Relaxed structures from a DFT study of the aqueous cleavage of the Si-Si bond of SiH(OH)-Si on an edge of a ten-atom cage cut from silicon and capped with H, as on a (100) face (a cluster model of silicon) by HF with H3O⁺; 3 further explicit waters, its parts already together

They can include metastable forms and fragments. Learned potentials proposed many of the starting structures.

The reactants' complex (1 F, 26 H, 5 O and 10 Si atoms, charge +1, singlet), relaxed in B3LYP-D4 in a continuum of water:
42
pbc="F F F"
O 1.829 -0.253 -1.31
Si 0.408 -1.135 -1.479
Si -1.349 0.291 -2.113
Si -1.496 2.025 -0.538
Si -1.877 1.122 1.596
Si -3.912 -0.049 1.563
Si -3.814 -1.784 -0.016
Si -3.373 -0.901 -2.145
Si -2.079 -3.256 0.56
Si -0.037 -2.1 0.611
Si -0.135 -0.345 2.169
F 3.698 2.177 1.249
O 3.527 -1.9 2.355
O 3.717 -0.244 0.408
O 2.59 3.552 -0.335
O 2.184 2.082 -2.576
H 1.415 2.374 -3.094
H 0.611 -2.187 -2.515
H -1.069 0.857 -3.465
H -0.238 2.818 -0.539
H -2.613 2.943 -0.898
H -1.951 2.225 2.599
H -4.193 -0.617 2.911
H -5.022 0.883 1.218
H -5.11 -2.522 -0.04
H -3.298 -2.004 -3.143
H -4.472 0.016 -2.556
H -2.337 -3.85 1.901
H -2.004 -4.367 -0.428
H 1.063 -3.043 0.972
H -0.366 -0.887 3.537
H 1.158 0.391 2.18
H 3.588 -0.907 1.182
H 1.956 0.579 -1.841
H 2.911 -2.629 2.171
H 3.178 -1.478 3.157
H 3.718 0.691 0.778
H 2.936 -0.306 -0.253
H 2.429 3.043 -1.175
H 3.187 2.794 0.543
H 2.932 2.099 -3.196
H 1.71 3.804 -0.007

The products' complex (1 F, 26 H, 5 O and 10 Si atoms, charge +1, singlet), relaxed in B3LYP-D4 in a continuum of water:
42
pbc="F F F"
O -0.894 2.108 -1.931
Si -1.806 2.269 -0.574
Si -0.62 1.93 1.432
Si -2.067 1.117 3.101
Si -2.109 -1.222 3.285
Si 0.096 -1.961 3.609
Si 1.359 -1.561 1.671
Si 1.394 0.735 1.158
Si 0.435 -2.782 -0.106
Si -1.693 -1.888 -0.486
Si -3.058 -2.234 1.39
F -2.321 3.821 -0.505
O 1.653 3.039 -2.128
O 3.786 -0.719 -1.882
O 2.26 0.772 -3.322
O -0.109 -0.135 -3.358
H -0.51 -0.149 -4.241
H -3.031 1.476 -0.79
H -0.223 3.309 1.845
H -1.612 1.672 4.407
H -3.436 1.643 2.839
H -2.932 -1.571 4.48
H 0.113 -3.418 3.92
H 0.692 -1.238 4.766
H 2.771 -1.987 1.895
H 2.385 1.38 2.065
H 1.875 0.928 -0.235
H 1.293 -2.645 -1.317
H 0.349 -4.226 0.243
H -2.331 -2.392 -1.732
H -4.42 -1.68 1.151
H -3.193 -3.697 1.632
H -1.492 -0.424 -0.634
H 1.766 3.847 -2.656
H 0.019 2.496 -1.96
H 2.102 3.213 -1.283
H 4.482 -1.144 -2.411
H 3.285 -1.454 -1.491
H 1.314 0.348 -3.378
H 2.86 0.175 -2.746
H 2.135 1.657 -2.856
H -0.565 0.591 -2.87

The reactants' complex (1 F, 26 H, 5 O and 10 Si atoms, charge +1, singlet), relaxed in B3LYP-D4 in a continuum of water:
42
pbc="F F F"
O 2.579 -0.024 -0.264
Si 1.053 0.846 -0.426
Si 0.185 -0.067 -2.406
Si 0.601 -2.376 -2.242
Si -0.461 -3.238 -0.331
Si -2.774 -2.87 -0.526
Si -3.206 -0.565 -0.678
Si -2.133 0.223 -2.611
Si -2.431 0.437 1.297
Si -0.113 0.134 1.48
Si 0.294 -2.178 1.625
F -1.082 2.538 -0.707
O -0.762 4.285 0.929
O 3.851 -0.152 1.908
O 4.163 -0.346 -2.196
O -1.012 3.473 3.488
H 3.233 -0.141 -1.066
H 1.484 2.259 -0.463
H 0.907 0.501 -3.58
H 0.06 -3.065 -3.447
H 2.066 -2.638 -2.187
H -0.193 -4.703 -0.234
H -3.471 -3.441 0.66
H -3.291 -3.564 -1.739
H -4.678 -0.351 -0.802
H -2.503 1.623 -2.939
H -2.574 -0.633 -3.75
H -2.835 1.86 1.406
H -3.05 -0.29 2.443
H 0.432 0.821 2.687
H -0.44 -2.738 2.794
H 1.746 -2.435 1.832
H -0.942 3.268 -0.012
H 3.748 0.648 2.449
H 0.125 4.671 0.849
H -0.835 3.96 1.868
H 3.099 -0.062 0.636
H 3.498 -0.875 2.454
H 4.183 0.422 -2.79
H 3.859 -1.086 -2.747
H -1.921 3.171 3.65
H -0.461 2.699 3.686

An intermediate (1 F, 26 H, 5 O and 10 Si atoms, charge +1, singlet), relaxed in B3LYP-D4 in a continuum of water:
42
pbc="F F F"
O 1.852 -1.3 -0.153
Si 1.515 0.349 0.236
Si -0.535 1.321 -0.417
Si -1.024 3.269 0.807
Si -1.412 2.784 3.067
Si -3.245 1.327 3.229
Si -2.781 -0.665 2.075
Si -2.365 -0.131 -0.169
Si -0.838 -1.642 2.952
Si 0.959 -0.177 2.581
Si 0.513 1.725 3.883
F 2.149 0.674 -1.492
O -0.491 -1.618 -3.427
O 1.68 -2.609 -2.291
O 1.375 0.207 -3.797
O 3.246 -1.604 -4.191
H 1.676 -1.943 0.55
H 2.63 1.235 0.677
H -0.525 1.726 -1.856
H 0.101 4.24 0.689
H -2.227 3.917 0.21
H -1.702 4.043 3.816
H -4.462 1.974 2.661
H -3.527 1.026 4.661
H -3.956 -1.582 2.165
H -2.121 -1.385 -0.945
H -3.571 0.509 -0.77
H -0.609 -2.94 2.25
H -1.053 -1.968 4.393
H 2.142 -0.83 3.243
H 1.649 2.69 3.809
H 0.329 1.386 5.324
H -1.234 -1.465 -2.817
H -0.87 -2.061 -4.206
H 1.783 -2.031 -1.424
H 1.646 0.444 -2.833
H 2.373 -2.315 -2.956
H 0.796 -2.357 -2.7
H 0.56 -0.38 -3.72
H 2.111 -0.402 -4.117
H 4.153 -1.327 -3.978
H 3.309 -2.112 -5.017

An intermediate (1 F, 26 H, 5 O and 10 Si atoms, charge +1, singlet), relaxed in B3LYP-D4 in a continuum of water:
42
pbc="F F F"
O 0.542 0.603 -2.04
Si -0.407 1.955 -2.215
Si -2.079 2.13 -0.583
Si -1.401 3.403 1.28
Si -0.787 2.175 3.183
Si -2.424 0.534 3.548
Si -2.309 -1.052 1.822
Si -2.978 -0.013 -0.176
Si -0.115 -1.874 1.661
Si 1.269 -0.126 0.929
Si 1.324 1.198 2.866
F 0.591 3.243 -2.125
O 1.464 -3.425 -1.798
O -0.125 -1.728 -2.894
O 3.068 -0.006 -3.011
O 3.457 -1.773 -1.316
H 0.802 0.395 -1.035
H -0.903 1.927 -3.609
H -3.145 2.92 -1.271
H -0.288 4.297 0.85
H -2.556 4.282 1.621
H -0.787 3.134 4.33
H -3.779 1.154 3.608
H -2.185 -0.135 4.859
H -3.302 -2.138 2.088
H -2.649 -0.876 -1.348
H -4.461 0.142 -0.162
H -0.153 -2.993 0.666
H 0.198 -2.531 2.97
H 2.631 -0.81 1.057
H 2.293 2.329 2.735
H 1.691 0.507 4.142
H 1.658 -4.204 -2.349
H 1.082 -3.769 -0.97
H -1.04 -1.903 -2.604
H 3.693 0.735 -2.939
H 0.488 -2.425 -2.454
H 0.133 -0.79 -2.563
H 3.328 -0.994 -2.047
H 2.185 0.359 -2.767
H 2.749 -2.47 -1.501
H 3.23 -1.386 -0.437
